Zr2Cd3 (space group I4/mmm) was studied in PBEsol, where its density equals 8.26 g/cm³, its energy above competing phases equals 35 meV/atom and its states at Fermi level equals 0.57 per eV per atom.

Li2GeI2Br2 (space group R-3m) was studied in HSE06+D3, where its calculated band gap equals 2.78 eV.

Within r2SCAN+rVV10, Bi2SnMg (space group I-42d) is found to have an energy of formation of -0.03 eV/atom.

Within HSEsol, Cs2HfO2(O2) (space group C2/c) is found to have a volume of 19.3 Å³/atom.

La2Lu3YMoSb2 (space group P-6m2) was studied in r2SCAN, where its largest atomic moment equals 0.31 μB, its magnetisation equals 0.01 T and its size of the spin polarisation at Fermi level equals 5 %.

Within r2SCAN, the (11-20) Cu6As surface (space group P63/m) is found to have a surface energy of 1.09 J/m2.

the (001) Ti11NiO24 surface (space group Pmmm) was studied in r2SCAN, where its adsorption energy of H2O on a metal or metalloid ion equals -1.28 eV, its adsorption energy of NH3 on a metal or metalloid ion equals -1.13 eV and its adsorption energy of H2O on a metal or metalloid ion less that of NH3 equals -0.15 eV.

the (001) TaTiAgO5 surface (space group C2/m) (slab: large) was studied in the study of adsorption in HSE06 (starting from r2SCAN's structures), where its adsorption energy of CO by HSE06 equals -0.23 eV.